{"formula": "Si(100)-2×1 with the dangling bond of every dimer atom saturated by one H", "case": "etch step (*Si)2(*SiH)Si• + CF3I(g) → (*Si)2(*SiH)SiI + CF3(g) (the dangling bond taking I from CF3I), 1.18 nm² cell", "xc": "r2SCAN+rVV10", "remark": "for a side route, as the step probably has no barrier", "change in outward dipole moment per cell from the initial surface to the transition state [e Å]": -0.04, "charge q on the reacting Si at the TS geometry by Hirshfeld partitioning [e]": 0.01, "charge q on the reacting C at the TS geometry by Hirshfeld partitioning [e]": 0.23, "charge q on the reacting I at the TS geometry by Hirshfeld partitioning [e]": 0.09}
{"formula": "pristine GaN(11-20)", "case": "reaction PH3(g) → PH2* + H* (dissociative adsorption; PH2 goes to the Ga atom and H to the N atom) at two bonded surface atoms (bare Ga and bare N), 1.14 nm² cell", "xc": "r2SCAN+rVV10", "change in outward dipole moment per cell from the initial surface to the transition state [e Å]": 0.24, "dipole change Δp along the outward normal, adsorbed products vs. surface before the step [e Å]": -0.13}